Q: What does GW (G₀W₀@PBE) give for InBN2 [P3m1]?
A: The calculated band gap E_g is 1.50 eV.